Relaxed structures from a DFT study of the reaction H2O → OH* + H* (dissociative adsorption) on bare Co(0001)

They can include metastable forms and reference structures, such as a clean host or a free molecule. Learned potentials proposed many of the starting structures, and made any amorphous part.

A slab (Co64H2O, net moment 114.6 μB), relaxed in r2SCAN+rVV10 with the first 32 atoms held:
67
Lattice="9.8533 0 0 -4.9267 8.5332 0 0 0 22.5" pbc="T T F"
Co 0 1.422 6
Co 2.463 1.422 6
Co 4.927 1.422 6
Co 7.39 1.422 6
Co -1.232 3.555 6
Co 1.232 3.555 6
Co 3.695 3.555 6
Co 6.158 3.555 6
Co -2.463 5.689 6
Co 0 5.689 6
Co 2.463 5.689 6
Co 4.927 5.689 6
Co -3.695 7.822 6
Co -1.232 7.822 6
Co 1.232 7.822 6
Co 3.695 7.822 6
Co 1.232 0.711 8.001
Co 3.695 0.711 8.001
Co 6.158 0.711 8.001
Co 8.622 0.711 8.001
Co 0 2.844 8.001
Co 2.463 2.844 8.001
Co 4.927 2.844 8.001
Co 7.39 2.844 8.001
Co -1.232 4.978 8.001
Co 1.232 4.978 8.001
Co 3.695 4.978 8.001
Co 6.158 4.978 8.001
Co -2.463 7.111 8.001
Co 0 7.111 8.001
Co 2.463 7.111 8.001
Co 4.927 7.111 8.001
Co -0.006 1.424 10.057
Co 2.457 1.429 10.055
Co 4.925 1.424 10.055
Co 7.385 1.425 10.069
Co -1.239 3.557 10.055
Co 1.227 3.559 10.065
Co 3.69 3.558 10.064
Co 6.156 3.556 10.055
Co -2.469 5.71 10.084
Co 0 5.689 10.052
Co 2.458 5.691 10.065
Co 4.917 5.69 10.055
Co -3.685 7.816 10.089
Co -1.253 7.816 10.084
Co 1.227 7.828 10.055
Co 3.691 7.827 10.057
Co 1.223 0.727 11.976
Co 3.703 0.729 11.968
Co 6.153 0.712 11.993
Co 8.617 0.714 11.988
Co -0.004 2.848 11.987
Co 2.46 2.848 11.99
Co 4.923 2.846 11.988
Co 7.386 2.849 11.993
Co -1.227 4.965 11.967
Co 1.226 4.981 11.991
Co 3.69 4.978 11.99
Co 6.147 4.962 11.968
Co 0.013 7.113 11.967
Co 2.458 7.113 11.987
Co 4.908 7.111 11.976
Co -2.466 7.113 12.124
O -2.465 7.113 14.301
H -2.387 6.184 14.56
H -1.629 7.526 14.56

A slab (Co64H2O, net moment 114.6 μB), relaxed in r2SCAN+rVV10 with the first 32 atoms held:
67
Lattice="9.8533 0 0 -4.9267 8.5332 0 0 0 22.5" pbc="T T F"
Co 0 1.422 6
Co 2.463 1.422 6
Co 4.927 1.422 6
Co 7.39 1.422 6
Co -1.232 3.556 6
Co 1.232 3.556 6
Co 3.695 3.556 6
Co 6.158 3.556 6
Co -2.463 5.689 6
Co 0 5.689 6
Co 2.463 5.689 6
Co 4.927 5.689 6
Co -3.695 7.822 6
Co -1.232 7.822 6
Co 1.232 7.822 6
Co 3.695 7.822 6
Co 1.232 0.711 8.001
Co 3.695 0.711 8.001
Co 6.158 0.711 8.001
Co 8.622 0.711 8.001
Co 0 2.844 8.001
Co 2.463 2.844 8.001
Co 4.927 2.844 8.001
Co 7.39 2.844 8.001
Co -1.232 4.978 8.001
Co 1.232 4.978 8.001
Co 3.695 4.978 8.001
Co 6.158 4.978 8.001
Co -2.463 7.111 8.001
Co 0 7.111 8.001
Co 2.463 7.111 8.001
Co 4.927 7.111 8.001
Co -0.008 1.424 10.054
Co 2.458 1.43 10.052
Co 4.925 1.424 10.055
Co 7.385 1.425 10.068
Co -1.238 3.556 10.054
Co 1.227 3.559 10.066
Co 3.69 3.558 10.064
Co 6.155 3.558 10.056
Co -2.469 5.709 10.087
Co -0.001 5.689 10.052
Co 2.458 5.691 10.064
Co 4.918 5.689 10.058
Co -3.685 7.815 10.086
Co -1.254 7.815 10.084
Co 1.227 7.828 10.055
Co 3.691 7.826 10.056
Co 1.221 0.73 11.967
Co 3.701 0.728 11.968
Co 6.152 0.712 11.991
Co 8.619 0.714 11.989
Co -0.003 2.847 11.987
Co 2.46 2.846 11.992
Co 4.922 2.845 11.987
Co 7.387 2.847 11.989
Co -1.224 4.965 11.966
Co 1.227 4.98 11.993
Co 3.689 4.979 11.988
Co 6.149 4.966 11.976
Co 0.013 7.114 11.967
Co 2.458 7.113 11.986
Co 4.909 7.115 11.975
Co -2.466 7.114 12.125
O -2.457 7.115 14.298
H -1.621 6.704 14.559
H -2.383 8.043 14.562

A slab (Co64H2O, net moment 115.5 μB), relaxed in r2SCAN+rVV10 with the first 32 atoms held:
67
Lattice="9.8533 0 0 -4.9267 8.5332 0 0 0 22.5" pbc="T T F"
Co 0 1.422 6
Co 2.463 1.422 6
Co 4.927 1.422 6
Co 7.39 1.422 6
Co -1.232 3.555 6
Co 1.232 3.555 6
Co 3.695 3.555 6
Co 6.158 3.555 6
Co -2.463 5.689 6
Co 0 5.689 6
Co 2.463 5.689 6
Co 4.927 5.689 6
Co -3.695 7.822 6
Co -1.232 7.822 6
Co 1.232 7.822 6
Co 3.695 7.822 6
Co 1.232 0.711 8.001
Co 3.695 0.711 8.001
Co 6.158 0.711 8.001
Co 8.622 0.711 8.001
Co 0 2.844 8.001
Co 2.463 2.844 8.001
Co 4.927 2.844 8.001
Co 7.39 2.844 8.001
Co -1.232 4.978 8.001
Co 1.232 4.978 8.001
Co 3.695 4.978 8.001
Co 6.158 4.978 8.001
Co -2.463 7.111 8.001
Co 0 7.111 8.001
Co 2.463 7.111 8.001
Co 4.927 7.111 8.001
Co 7.386 1.423 10.043
Co 1.229 3.557 10.041
Co 6.152 3.559 10.043
Co -0.004 5.692 10.041
Co 0.002 1.421 10.053
Co 2.456 1.42 10.06
Co 4.914 1.42 10.051
Co -1.237 3.557 10.058
Co 3.69 3.572 10.054
Co -2.468 5.699 10.053
Co 2.464 5.694 10.117
Co 4.916 5.697 10.119
Co -3.712 7.817 10.062
Co -1.242 7.826 10.06
Co 1.238 7.816 10.053
Co 3.693 7.816 10.119
Co 1.225 0.711 12.018
Co 3.701 0.72 11.985
Co 6.152 0.703 11.969
Co 8.605 0.762 11.965
Co 0.001 2.838 11.971
Co 2.461 2.847 11.966
Co 4.913 2.85 11.971
Co 7.383 2.844 11.976
Co 6.191 4.943 11.966
Co -1.239 4.987 11.97
Co 1.184 4.953 11.965
Co -2.47 7.111 12.016
Co -0.003 7.113 11.964
Co 3.7 4.955 12.116
Co 2.442 7.133 12.111
Co 4.941 7.121 12.16
H -3.62 7.866 13.102
O 3.629 6.372 13.485
H 3.603 6.362 14.446

A slab (Co64H2O, net moment 115.3 μB), relaxed in r2SCAN+rVV10 with the first 32 atoms held:
67
Lattice="9.8533 0 0 -4.9267 8.5332 0 0 0 22.5" pbc="T T F"
Co 0 1.422 6
Co 2.463 1.422 6
Co 4.927 1.422 6
Co 7.39 1.422 6
Co -1.232 3.555 6
Co 1.232 3.555 6
Co 3.695 3.555 6
Co 6.158 3.555 6
Co -2.463 5.689 6
Co 0 5.689 6
Co 2.463 5.689 6
Co 4.927 5.689 6
Co -3.695 7.822 6
Co -1.232 7.822 6
Co 1.232 7.822 6
Co 3.695 7.822 6
Co 1.232 0.711 8.001
Co 3.695 0.711 8.001
Co 6.158 0.711 8.001
Co 8.622 0.711 8.001
Co 0 2.844 8.001
Co 2.463 2.844 8.001
Co 4.927 2.844 8.001
Co 7.39 2.844 8.001
Co -1.232 4.978 8.001
Co 1.232 4.978 8.001
Co 3.695 4.978 8.001
Co 6.158 4.978 8.001
Co -2.463 7.111 8.001
Co 0 7.111 8.001
Co 2.463 7.111 8.001
Co 4.927 7.111 8.001
Co 2.459 1.424 10.047
Co -1.239 3.557 10.042
Co 3.69 3.555 10.043
Co -0.008 5.693 10.041
Co 2.457 5.694 10.044
Co -0.002 1.421 10.052
Co 4.919 1.42 10.06
Co 7.38 1.421 10.05
Co 1.226 3.557 10.06
Co 6.153 3.572 10.051
Co -2.474 5.702 10.123
Co 4.927 5.692 10.108
Co -3.699 7.817 10.126
Co -1.252 7.818 10.067
Co 1.221 7.829 10.052
Co 3.701 7.817 10.053
Co 3.698 0.716 12.007
Co 6.152 0.714 11.981
Co 8.623 0.707 11.966
Co 1.226 0.771 11.997
Co -0.011 2.845 11.973
Co 4.93 2.847 11.966
Co 7.383 2.849 11.97
Co 2.465 2.858 11.978
Co -1.199 4.964 11.964
Co 1.223 4.987 11.975
Co 3.648 4.954 11.962
Co -0.01 7.111 11.973
Co 2.457 7.119 11.967
Co 6.169 4.953 12.1
Co 4.881 7.125 12.103
Co -2.453 7.121 12.186
H 2.489 0.13 13.035
O 6.051 6.34 13.479
H 6.002 6.324 14.439

A slab (Co64H2O, net moment 115 μB), relaxed in r2SCAN+rVV10 with the first 32 atoms held:
67
Lattice="9.8533 0 0 -4.9267 8.5332 0 0 0 22.5" pbc="T T F"
Co 0 1.422 6
Co 2.463 1.422 6
Co 4.927 1.422 6
Co 7.39 1.422 6
Co -1.232 3.555 6
Co 1.232 3.555 6
Co 3.695 3.555 6
Co 6.158 3.555 6
Co -2.463 5.689 6
Co 0 5.689 6
Co 2.463 5.689 6
Co 4.927 5.689 6
Co -3.695 7.822 6
Co -1.232 7.822 6
Co 1.232 7.822 6
Co 3.695 7.822 6
Co 1.232 0.711 8.001
Co 3.695 0.711 8.001
Co 6.158 0.711 8.001
Co 8.622 0.711 8.001
Co 0 2.844 8.001
Co 2.463 2.844 8.001
Co 4.927 2.844 8.001
Co 7.39 2.844 8.001
Co -1.232 4.978 8.001
Co 1.232 4.978 8.001
Co 3.695 4.978 8.001
Co 6.158 4.978 8.001
Co -2.463 7.111 8.001
Co 0 7.111 8.001
Co 2.463 7.111 8.001
Co 4.927 7.111 8.001
Co 2.459 5.695 10.05
Co -0.002 1.421 10.057
Co 2.459 1.426 10.066
Co 4.918 1.42 10.058
Co 7.385 1.425 10.053
Co -1.24 3.569 10.068
Co 1.229 3.556 10.054
Co 3.688 3.556 10.054
Co 6.157 3.569 10.068
Co -2.467 5.695 10.115
Co -0.016 5.691 10.066
Co 4.934 5.69 10.066
Co -3.693 7.817 10.075
Co -1.243 7.817 10.077
Co 1.226 7.825 10.053
Co 3.691 7.825 10.053
Co 1.226 0.719 12.011
Co 3.694 0.719 12.015
Co 6.143 0.719 11.98
Co 8.629 0.719 11.978
Co 0 2.841 11.968
Co 4.92 2.841 11.969
Co 7.386 2.809 11.971
Co 2.46 2.861 11.986
Co 1.231 4.977 11.97
Co 3.689 4.977 11.97
Co 0.037 7.123 11.97
Co 2.46 7.107 11.98
Co 4.883 7.122 11.969
Co -1.183 4.952 12.068
Co 6.104 4.954 12.07
Co -2.468 7.17 12.103
H 2.459 0.097 13.062
O -2.465 5.643 13.402
H -2.463 5.643 14.363

A slab (Co64H2O, net moment 115 μB), relaxed in r2SCAN+rVV10 with the first 32 atoms held:
67
Lattice="9.8533 0 0 -4.9267 8.5332 0 0 0 22.5" pbc="T T F"
Co 0 1.422 6
Co 2.463 1.422 6
Co 4.927 1.422 6
Co 7.39 1.422 6
Co -1.232 3.556 6
Co 1.232 3.556 6
Co 3.695 3.556 6
Co 6.158 3.556 6
Co -2.463 5.689 6
Co 0 5.689 6
Co 2.463 5.689 6
Co 4.927 5.689 6
Co -3.695 7.822 6
Co -1.232 7.822 6
Co 1.232 7.822 6
Co 3.695 7.822 6
Co 1.232 0.711 8.001
Co 3.695 0.711 8.001
Co 6.158 0.711 8.001
Co 8.622 0.711 8.001
Co 0 2.844 8.001
Co 2.463 2.844 8.001
Co 4.927 2.844 8.001
Co 7.39 2.844 8.001
Co -1.232 4.978 8.001
Co 1.232 4.978 8.001
Co 3.695 4.978 8.001
Co 6.158 4.978 8.001
Co -2.463 7.111 8.001
Co 0 7.111 8.001
Co 2.463 7.111 8.001
Co 4.927 7.111 8.001
Co 1.224 3.556 10.05
Co -0.005 1.424 10.053
Co 2.467 1.415 10.065
Co 4.914 1.416 10.068
Co 7.385 1.424 10.053
Co -1.237 3.558 10.053
Co 3.692 3.561 10.054
Co 6.156 3.563 10.058
Co -2.464 5.701 10.077
Co -0.009 5.701 10.065
Co 2.462 5.69 10.054
Co 4.921 5.69 10.066
Co -3.689 7.823 10.075
Co -1.239 7.822 10.116
Co 1.216 7.822 10.068
Co 3.695 7.824 10.057
Co 1.2 0.743 11.969
Co 6.187 0.732 11.971
Co 8.619 0.7 11.978
Co 0.002 2.849 11.98
Co 2.461 2.849 11.97
Co 4.927 2.852 11.969
Co 7.375 2.853 11.979
Co -1.223 4.94 11.97
Co 1.232 4.978 11.969
Co 3.679 4.971 11.986
Co 6.151 4.974 12.015
Co 2.467 7.112 11.967
Co 4.917 7.112 12.011
Co 3.688 0.769 12.07
Co -2.517 7.085 12.103
Co 0.046 7.081 12.069
H 6.072 6.355 13.062
O -1.192 7.845 13.403
H -1.192 7.843 14.364
